Computed values

When RbSc2Br6 in C2/m is calculated with r2SCAN+rVV10, the b-axis hole mass m$_{h}$,b is 4.9 m_0 and the hole effective mass m$_{h}$* at 4° to the [10$\bar{1}$] axis is 15 m_0.
When LiGaHfCl$_{6}$ in No. 163 is calculated with r2SCAN+rVV10, the m*$_{DOS}$ (electrons) is 2.5 m_0, the effective density of states in the conduction band at 300 K is 1e+20 cm^-3, the CB1–CB2 separation is 0.16 eV, the hole mass is 0.80 m_0, the density of states effective mass of holes is 0.77 m_0 and the valence band effective density of states N$_{v}$ at 300 K is 1.7e+19 cm^-3.
When Sc$_{3}$Zr$_{3}$NiTe$_{2}$ in No. 189 is calculated with DFT (r2SCAN), the unscreened intraband plasma energy is 2.89 eV, the minimum unscreened ħω_p over polarizations is 1.93 eV, the ħω of the lowest plasmon is 16.52 eV, the plasmonic figure of merit −ε′/ε″ at 633 nm is 0.02, the solar absorptance α$_{s}$ (opaque) is 48 % and the luminous transmittance of a 10 nm thick film is 32 %.
We ran r2SCAN+U on CuSe$_{3}$O$_{9}$ in No. 9 and found that its Se–O nearest-neighbor distance is 1.60 Å and its Cu–O nearest-neighbor distance is 1.92 Å.